Task: estimate the DFT (r2SCAN) result for the (101) surface of LuF3 in Pnma.
Answer: E_surf 0.65 J/m^2

Q: What does DFT (r2SCAN) give for a (11-1)-oriented Mg2ZrO4 surface in C2/m?
A: The E_surf is 1.04 J/m^2.

Q: What does DFT-LDA give for a (334)-oriented SrCa2Cu2ZnSi3 surface in Cmcm?
A: The E_surf is 1.16 J/m^2.

Q: What does DFT (r2SCAN) give for a (201)-oriented Ba3Sr9Bi4I6Br6 surface in P4/mmm?
A: The E_surf is 0.29 J/m^2.

Task: estimate the r²SCAN+rVV10 result for a (10-14)-oriented LaTaC2 surface in R-3m.
Answer: E_surf 1.10 J/m^2

Q: What does DFT (r2SCAN) give for a (100)-oriented Cs3Cu2AlSn2S8 surface in P422?
A: The E_surf is 0.16 J/m^2.

Q: What does DFT (r2SCAN) give for a (0001)-oriented Mg3NiTi4O12 surface in R-3?
A: The E_surf is 1.20 J/m^2.

Q: What does DFT (r2SCAN) give for the (011) surface of Cu11Au7Si2 in P1?
A: The E_surf is 1.24 J/m^2.

Task: estimate the DFT (r2SCAN) result for a (100)-oriented Ca3AlO surface in Pm-3m.
Answer: E_surf 0.78 J/m^2

Task: estimate the DFT (r2SCAN) result for a (310)-oriented MnCo5Pt4 surface in C2/m.
Answer: E_surf 1.82 J/m^2

Task: estimate the r²SCAN+rVV10 result for a (102)-oriented AgMgCdAlTe4 surface in I-4.
Answer: E_surf 0.44 J/m^2

Task: estimate the DFT (r2SCAN) result for a (100)-oriented GaSbTe surface in Pnma.
Answer: E_surf 0.05 J/m^2

Q: What does DFT (r2SCAN) give for a (211)-oriented L21 Co2NbAl surface?
A: The E_surf is 2.95 J/m^2.

Task: estimate the DFT (r2SCAN) result for a (210)-oriented HfZr2Ni2 surface in P4/mbm (no spin).
Answer: E_surf 1.98 J/m^2

Task: estimate the DFT (r2SCAN) result for a (023)-oriented Y2Mn3Al9 surface in Cmcm.
Answer: E_surf 1.54 J/m^2

Q: What does r²SCAN+U give for a (110)-oriented Al3VO6 surface in Pc?
A: The E_surf is 1.69 J/m^2.

Task: estimate the r²SCAN+rVV10 result for a (0001)-oriented Sr9Bi2Te6 surface in P-3m1.
Answer: E_surf 0.35 J/m^2

Q: What does DFT (r2SCAN) give for a (210)-oriented TcSi surface in Pm-3m?
A: The E_surf is 2.19 J/m^2.

Q: What does r²SCAN+rVV10 give for the (210) surface of Fe3Pt in Pm-3n?
A: The E_surf is 2.56 J/m^2.

Task: estimate the DFT (r2SCAN) result for the (100) surface of PdTi7Si16O48 in P2.
Answer: E_surf 0.79 J/m^2

Task: estimate the r²SCAN+rVV10 result for a (01-1)-oriented Al7Sb2Te8 surface in P1.
Answer: E_surf 0.32 J/m^2

Task: estimate the r²SCAN+D4 result for the (0001) surface of LiBiSI2 in P3m1.
Answer: E_surf 0.17 J/m^2

Q: What does DFT (r2SCAN) give for a (112)-oriented FeGa3 surface in P4_2/mnm (no spin)?
A: The E_surf is 1.57 J/m^2.

Task: estimate the DFT (r2SCAN) result for a (100)-oriented ScNi4In surface in F-43m (no spin).
Answer: E_surf 1.89 J/m^2